First-principles data

We ran r2SCAN on Si dangling bond back-bonded to two Si and one O near the HfSiO4/Si(001) interface (0.7 Å into the Si from interface 1, the upper (001) face of Si against HfSiO4, total charge +1, reaction: Si-H → bare Si + H in a nearby bond) (remark: one path at one site in one model; the same calculation in HSE06 missed its lab check) and found that its TS energy w.r.t. neutral passivated site + h⁺ at E_VBM(Si) is 2.57 eV and its final-state total energy relative to the neutral passivated site plus a hole at the Si valence-band top is 1.77 eV.